* monoclinic La4TeS3O4 (space group Cm): DFT-PBE enthalpy of mixing ΔH_mix from the Cmce end members LaSO and LaTeO 5.350 meV per atom